According to HSE06, CuGe(11-20) surface [P6_3/mmc, no. 194] (thickness t = 11.3 Å) (remark: doubtful: it includes the strain energy of another functional's geometry) has a surface energy per unit area of 0.99 J/m2. According to r2SCAN, the (11-20) surface of KTe [P63/mmc] (5.6 Å film) has a surface energy per unit area of 0.23 J/m2. According to PBEsol, the (001) surface of CaTcF6 [Fm-3m] (8.3 Å film) has a surface energy per unit area of 0.27 J/m2. At the r2SCAN level, the (010) surface of Y3Co2Sn3 [C2/m] (4.3 Å film) shows a surface energy per unit area of 1.42 J/m2.